Calculated properties

MgAgInSi [Cm, no. 8] was studied in PBEsol+D3, where its calculated energy band gap equals 0.00 eV.

SrO4 [P2/m] was studied in LDA, where its formation energy equals -1.28 eV atom⁻¹.